Simulation summary

At the PET-OMat-S (machine-learned potential) level, tetragonal IrRhNiAl3 (P4mm) shows a lowest zone-center optical phonon frequency (negative if imaginary) of 99.31 cm-1. At the PBE+D3(BJ) level, trigonal ordered AlSe0.75S0.25 (P3m1) shows a lowest zone-center optical phonon frequency (negative if imaginary) of 22.99 cm-1. According to DFT-PBEsol, In3AsSb2 (Imm2) (+0.75% biaxial strain in the (001) plane) has a lowest zone-center optical phonon frequency (negative if imaginary) of 39.96 cm-1. At the DFT (r2SCAN) level, HfAu2 (I4/mmm) shows a lowest zone-center optical phonon frequency (negative if imaginary) of 93.08 cm-1. At the PET-OMat-S (machine-learned potential) level, monoclinic ScInAl2N4 (P2/m) shows a lowest zone-center optical phonon frequency (negative if imaginary) of 144.1 cm-1. At the DFT-PBEsol level, tetragonal NiSi2 (P4/mmm) shows a lowest zone-center optical phonon frequency (negative if imaginary) of 179.0 cm-1. At the MACE-MPA-0 (machine-learned potential) level, orthorhombic AuAg7 (Pmm2) shows a lowest zone-center optical phonon frequency (negative if imaginary) of 42.89 cm-1. According to DFT-PBE, trigonal In2AlP3 (P3m1) has a lowest zone-center optical phonon frequency (negative if imaginary) of 50.36 cm-1. At the SevenNet-0 (machine-learned potential) level, tetragonal ordered Mg0.5Zn0.5Te (P-4m2) shows a lowest zone-center optical phonon frequency (negative if imaginary) of 54.34 cm-1. According to PET-OMAD-S (machine-learned potential), PdTe2 (P-3m1) (-2% biaxial strain in the (0001) plane) has a lowest zone-center optical phonon frequency (negative if imaginary) of 72.79 cm-1. According to DFT-PBEsol, orthorhombic ordered Ta0.5Nb0.5Bi (Imm2) has a lowest zone-center optical phonon frequency (negative if imaginary) of 81.53 cm-1. According to DFT (r2SCAN), trigonal MgGeN2 (P3m1) has a lowest zone-center optical phonon frequency (negative if imaginary) of 165.8 cm-1. According to DFT-PBEsol, GaAl2Sb3 (P3m1) has a lowest zone-center optical phonon frequency (negative if imaginary) of 42.25 cm-1. At the DFT (LDA) level, hexagonal Zr3C (P6_322) shows a lowest zone-center optical phonon frequency (negative if imaginary) of 58.10 cm-1. According to DFT (r2SCAN), wurtzite ZnO (P63mc) (+2.4% uniaxial strain along [0001]) has a lowest zone-center optical phonon frequency (negative if imaginary) of 91.62 cm-1. At the DFT-PBE level, B2 RuAl (Pm-3m) (-1.2% uniaxial strain along [110]) shows a lowest zone-center optical phonon frequency (negative if imaginary) of 301.1 cm-1.